Calculations on one impact of a neutral 25 eV Cl atom on unsupported monolayer graphene (incidence along the surface normal, lateral distance 1.10 Å to one C at the top and 1.11 Å to another C at the top, slab temperature 0 K) with r²SCAN molecular dynamics (remark: not checked against measurements; one trajectory, not a mean) yield a final count N_broken of broken slab bonds of 0.00.
With rev-vdW-DF2, we obtain for an ordered monolayer of the alcohol C8H18O (R-OH → RO* + ½ H2, R = octyl) on bare (100) surface of TiN (molecules packed at 4.48 per nm², 2 to a cell) (remark: this kind of calculation missed its lab check; such tilts were far too large) a mean θ_tilt (tail axis to surface normal) of 41 degrees.
With RPBE//rev-vdW-DF2, we obtain for the conversion of surface-bound Al(CH3)3Cl and WO2Cl into surface-bound Al(CH3)2Cl and WO2(CH3)Cl on W(110) (remark: a bond is so stretched that an adsorbate may be little more than its pieces; only an estimate, as no saddle converged) an energy barrier measured from the isolated adsorbed reactants of 1.41 eV.
Calculations on a C atom (bonded to 3 H and Al; C-Al 1.96 Å) of intact adsorbed AlMe2Cl on α-quartz SiO2(10-10) (vicinal silanol density 7.6 nm⁻²) (at a coverage of 0.76/nm²) with r²SCAN ΔSCF on r²SCAN+rVV10 geometries (remark: its lab check passed, but had no case like this) yield a C 1s binding energy (referenced to the vacuum level of the adsorbate-free surface, calibrated to one measured line) of 288.94 eV.